We ran HSE06 on r2SCAN geometries on a Ga atom (bonded to 4 O; 3.43 Å from the defect) at an O vacancy (charge 0; the missing O was bonded to 1 In, 1 Ga and 2 Zn; nearest metals Ga at 1.7 Å, Zn at 1.8 Å, Zn at 2.3 Å, In at 2.4 Å and Zn at 3.2 Å) in glassy InGaZnO4 (remark: such values missed their lab check; a learned potential made the glass) and found that its nuclear quadrupole coupling constant C_Q of ⁷¹Ga is 7.7 MHz.
When the aqueous cleavage of the Si-Cl bond of Si(SiH3)3-Cl (a cluster model of silicon after a halogen's etch) by H3PO4 (3 further explicit waters, etchant at 1 mol/L, associative path) is calculated with r2SCAN-D4/SMD//B3LYP-D4 (remark: this method missed its lab check; rough, as its top isn't a saddle), the Gibbs energy of activation at 25 °C taken as the largest increase from the reactants or any preceding minimum is 70.6 kJ/mol and the log10 of the per-bond transition state theory rate in s⁻¹ at 25 °C in 1 M etchant is 0.4.
We ran scalar-relativistic r2SCAN on a single gas-phase pair of neutral Ba and W atoms (lowest electronic state found, relative to the separate atoms) (remark: not checked against measurements) and found that its pair interaction energy at an interatomic distance of 0.4 Å is 8688.4 eV, its pair interaction energy at an interatomic distance of 0.45 Å is 6010.8 eV, its pair interaction energy at an interatomic distance of 0.5 Å is 4308.0 eV, its pair interaction energy at an interatomic distance of 0.6 Å is 2370.1 eV, its pair interaction energy at an interatomic distance of 0.7 Å is 1359.8 eV and its pair interaction energy at an interatomic distance of 0.8 Å is 806.8 eV.
We ran ωB97M-V/SMD//B3LYP-D4 with no outer waters and a literature proton hydration energy on the acid dissociation [VO2(H2O)4]⁺ ⇌ [VO(OH)3] + 2 H2O + H⁺ in water (remark: this method missed its lab check; the method's mean absolute error on like measurements is 4.1 log units) and found that its pKa value at 25 °C is -10.6 and its standard reaction Gibbs energy at 25 °C is -60.5 kJ/mol.